{"formula": "hexagonal GaN", "case": "N_i-B_Ga complex, charge 0, spin 1/2, about Cs symmetry, nucleus: N with 1 N at 1.35 Å, 1 B at 1.50 Å and 1 Ga at 2.17 Å, part of the defect and with the most spin", "xc": "r2SCAN on HSE06 geometries", "quadrupole coupling eQVzz/h of ¹⁴N [MHz]": -4.48, "net spin on the atom (in its Voronoi cell) [electrons]": 0.608}
{"formula": "sinoite (Si2N2O)", "case": "v_N, charge 0, spin 1/2, about C1 symmetry, nucleus: N with 3 Si at 1.71 to 1.72 Å, 4.67 Å from the atom with the most spin", "xc": "r2SCAN on HSE06 geometries", "remark": "a lower, rearranged state exists; the state is in doubt", "quadrupole coupling eQVzz/h of ¹⁴N [MHz]": -1.71, "net spin on the atom (in its Voronoi cell) [electrons]": 0.053}
{"formula": "wurtzite AlN", "sg": "P63mc, #186", "case": "v_N-C_N complex, charge +3, spin 1/2, about Cs symmetry, nucleus: N with 4 Al at 1.81 to 1.92 Å, 3.05 Å from the atom with the most spin, mean of 2 alike", "xc": "r2SCAN on HSE06 geometries", "quadrupole coupling eQVzz/h of ¹⁴N [MHz]": -0.39, "net spin on the atom (in its Voronoi cell) [electrons]": 0.013}
{"formula": "β-Si3N4", "sg": "P63/m, #176", "case": "Ge_Si-C_N complex, charge 0, spin 1/2, on the N site with 3 Si at a mean 1.73 Å, about Cs symmetry, nucleus: N with 3 Si at 1.73 Å, 2.85 Å from the atom with the most spin, mean of 2 alike", "xc": "r2SCAN on HSE06 geometries", "quadrupole coupling eQVzz/h of ¹⁴N [MHz]": -2.19, "net spin on the atom (in its Voronoi cell) [electrons]": 0.015}